Calculated properties

Formula  Symmetry  Theory  Result
La2IrAu  P2_1/m, no. 11  DFT (r2SCAN)  NN La–Ir separation 2.88 angstrom; NN Ir–Au separation 3.08 angstrom
BaIn2ZrCl8  P2/m, no. 10  r2SCAN+rVV10  NN Zr–Cl separation 2.42 angstrom; NN In–Cl separation 2.95 angstrom; NN Ba–Cl separation 3.06 angstrom
Hf3Pt2CuZn3  P-62m, no. 189  DFT (r2SCAN)  NN Cu–Zn separation 2.48 angstrom; NN Pt–Zn separation 2.71 angstrom; NN Hf–Pt separation 2.76 angstrom
CrRuIrGa  F-43m, no. 216  DFT (r2SCAN)  NN Cr–Ir separation 2.60 angstrom; NN Cr–Ru separation 2.60 angstrom; NN Ru–Ga separation 2.60 angstrom
KZnMnBr5  C2/c, no. 15  r2SCAN+U+rVV10  NN Zn–Br separation 2.40 angstrom; NN Mn–Br separation 2.58 angstrom; NN K–Br separation 3.22 angstrom
CuAuIn  Imma, no. 74  DFT (r2SCAN)  NN Cu–Au separation 2.62 angstrom; closest Cu–Cu contact distance 2.62 angstrom; NN Cu–In separation 2.95 angstrom
LaIrP2  R-3m, no. 166  DFT (r2SCAN)  NN Ir–P separation 2.46 angstrom; NN La–P separation 2.92 angstrom
Mg3Pd2Al9  Immm, no. 71  DFT (r2SCAN)  NN Pd–Al separation 2.59 angstrom; closest Al–Al contact distance 2.61 angstrom; NN Mg–Pd separation 2.90 angstrom; NN Mg–Al separation 2.93 angstrom
CaCu5In  R-3m, no. 166  DFT (r2SCAN)  closest Cu–Cu contact distance 2.48 angstrom; NN Cu–In separation 2.63 angstrom; NN Ca–Cu separation 2.88 angstrom
La3Pd3Ga8  Immm, no. 71  DFT (r2SCAN)  NN Pd–Ga separation 2.58 angstrom; closest Ga–Ga contact distance 2.64 angstrom; NN La–Ga separation 3.17 angstrom
C9H7N3OS  P-1, no. 2  r2SCAN+rVV10  NN H–N separation 1.02 angstrom; NN C–H separation 1.08 angstrom; NN C–O separation 1.23 angstrom; NN C–N separation 1.31 angstrom; closest C–C contact distance 1.35 angstrom; NN C–S separation 1.74 angstrom
VGaAl2  I-4m2, no. 119  DFT (r2SCAN)  NN Ga–Al separation 2.63 angstrom; NN V–Al separation 2.63 angstrom
BaYAuSi3  Fmmm, no. 69  DFT (r2SCAN)  closest Si–Si contact distance 2.35 angstrom; NN Au–Si separation 2.36 angstrom; NN Y–Si separation 3.29 angstrom; NN Ba–Si separation 3.30 angstrom
AuZn6Ga  P-1, no. 2  DFT (r2SCAN)  closest Zn–Zn contact distance 2.56 angstrom; NN Zn–Ga separation 2.58 angstrom; NN Au–Zn separation 2.62 angstrom
Ca2NiZn  Amm2, no. 38  DFT (r2SCAN)  NN Ni–Zn separation 2.39 angstrom; NN Ca–Ni separation 2.98 angstrom; NN Ca–Zn separation 3.00 angstrom
Ni3Rh7  P-1  DFT (r2SCAN)  NN Ni–Rh separation 2.57 angstrom; closest Rh–Rh contact distance 2.59 angstrom
Pd8CuSb2  Immm, no. 71  DFT (r2SCAN)  NN Pd–Cu separation 2.65 angstrom; NN Pd–Sb separation 2.65 angstrom
V14MoAl  P4/mmm, no. 123  DFT (r2SCAN)  closest V–V contact distance 2.55 angstrom; NN V–Mo separation 2.59 angstrom; NN V–Al separation 2.65 angstrom
Li3PrBi2  P-3m1, no. 164  DFT (r2SCAN)  NN Li–Bi separation 2.82 angstrom; closest Li–Li contact distance 2.93 angstrom; NN Pr–Bi separation 3.33 angstrom
NaLi2SbBr6  R3, no. 146  r2SCAN+rVV10  NN Li–Br separation 2.62 angstrom; NN Sb–Br separation 2.77 angstrom; NN Na–Br separation 2.89 angstrom
Cr2W3O12  R-3  r2SCAN+U  NN W–O separation 1.77 angstrom; NN Cr–O separation 1.95 angstrom
NbV3Mo2  P4/mmm  DFT (r2SCAN)  NN V–Mo separation 2.62 angstrom; NN Nb–V separation 2.74 angstrom
YAgAu2Zn2  P-3m1, no. 164  DFT (r2SCAN)  NN Au–Zn separation 2.60 angstrom; NN Ag–Zn separation 2.85 angstrom; NN Y–Au separation 3.08 angstrom
Zr2CoAu  Amm2, no. 38  DFT (r2SCAN)  NN Zr–Co separation 2.65 angstrom; NN Co–Au separation 2.80 angstrom
Rh2Ga13  P-1, no. 2  DFT (r2SCAN)  NN Rh–Ga separation 2.46 angstrom; closest Ga–Ga contact distance 2.55 angstrom
Zr2AgAl  I4/mmm, no. 139  DFT (r2SCAN)  NN Zr–Ag separation 2.99 angstrom; NN Zr–Al separation 2.99 angstrom
Tl3CuMn2Cl9  C2/m, no. 12  r2SCAN+U  NN Cu–Cl separation 2.33 angstrom; NN Mn–Cl separation 2.42 angstrom; NN Tl–Cl separation 3.22 angstrom
Y2Ag3Au2  Cmmm  DFT (r2SCAN)  closest Ag–Ag contact distance 2.69 angstrom; closest Au–Au contact distance 2.74 angstrom; NN Y–Au separation 2.93 angstrom
Rb2ReF7  C2/c, no. 15  DFT (r2SCAN)  NN Re–F separation 1.94 angstrom; NN Rb–F separation 2.74 angstrom
Ca2InN  R-3m, no. 166  DFT (r2SCAN)  NN Ca–N separation 2.39 angstrom; closest In–In contact distance 3.52 angstrom
Rb2CeI4Cl2  C2/m  r2SCAN+rVV10  NN Ce–Cl separation 2.59 angstrom; NN Ce–I separation 3.02 angstrom; NN Rb–Cl separation 3.33 angstrom
PdIrSe6  P-1, no. 2  r2SCAN+rVV10  closest Se–Se contact distance 2.31 angstrom; NN Pd–Se separation 2.43 angstrom; NN Ir–Se separation 2.46 angstrom